compound & space group & case & theory & remark & result & measured \\
\hline
CS2 & Pa-3 & - & SOGGA11-X & - & calculated min. direct gap 6.187 eV & - \\
Ga2Zn2Y & P4/nmm & - & DFT-PBEsol & - & heat of formation -0.47 eV atom⁻¹ & - \\
HgInGa4Te8 & P-42m & - & BEEF-vdW & - & mean density of states in a window of roughly ±0.4 eV centred on E_F 0.380 states/eV per atom & - \\
hawleyite (CdS) & - & uniaxially strained by +3% along [110] & mBJ & - & effective mass of electrons 0.25 m0 & unstrained CdS (hexagonal, P63mc): electron mass 0.21 m_e \\
PtVSe2Te2 & P-3m1 & - & PBEsol+DMFT & - & largest local d moment surviving at long times in the paramagnet 1.270 Bohr magnetons; largest instantaneous d-shell moment m_inst 2.218 Bohr magnetons; effective mass enhancement 2.077 & - \\
Ba2FeNbO6 & P4/mmm & P4/mmm order with 33% unlike pairs & mBEEF & - & mean density of states in a window of roughly ±0.4 eV centred on E_F 0.141 states/eV per atom; spin polarization near E_F -55.57 %; maximum local spin moment 4.032 Bohr magnetons & - \\
GaCuOSe & P3m1 & at 5 gigapascals & DFT-PBEsol & - & volume per atom 15.7 Å^3/atom & - \\
FeB2 & P6/mmm & on the lattice of TaB2 & DFT-PBEsol & - & C12 105.7 GPa; C13 10.12 GPa; C33 121.0 GPa; C44 9.67 GPa; maximum local spin moment 2.712 Bohr magnetons; VRH Poisson's ratio 0.302 & - \\
W3ReO12 & I4mm & - & SevenNet-l3i5 (machine-learned potential) & doubtful & volume per atom 14.2 Å^3/atom & - \\
LiMgLa2Ru2Si4 & C222 & -1.5% biaxial strain in the (001) plane & SevenNet-l3i5 (machine-learned potential) & - & volume per atom 18.0 Å^3/atom & - \\
C18H10Se2 & P21/c & - & HSE06+D3(BJ) & - & bulk modulus B_0 12 GPa & - \\
SnCdO3 & R-3 & keeping the MgSnO3 lattice & PET-MAD-S 1.6 (machine-learned potential) & - & Voigt–Reuss–Hill shear modulus 53.44 GPa; Young's modulus E in the Hill approximation 149.7 GPa; C11 417.6 GPa; C12 292.7 GPa; C13 204.3 GPa; C33 230.1 GPa & - \\
MoTiW2Te8 & P3m1 & - & vdW-DF-cx & - & mean density of states in a window of roughly ±0.4 eV centred on E_F 0.245 states/eV per atom & - \\
NiAg2GeSe4 & I-4 & ISPIN = 1 & DFT-r2SCAN & doubtful: it includes the strain energy of another functional's geometry & ΔE relative to the ferromagnetic (FM) start 148.8 meV per Ni atom & - \\
alpha-ZrSi & Pnma & - & DFT (LDA) & doubtful: it includes the strain energy of another functional's geometry & heat of formation -1.02 eV atom⁻¹ & formation enthalpy -37 kcal/mol (FeB type, 298 K) \\
Cs2H2SSe & P-1 & P-1 ordered phase, 100% dissimilar pairs & DFT-PBEsol & - & density 3.388 g cm⁻³; average nearest-neighbor distance ⟨d_NN⟩ 2.008 angstrom; length of lattice vector a 7.260 angstrom; unit-cell edge length b 7.285 angstrom; unit cell dimension c 7.795 angstrom & - \\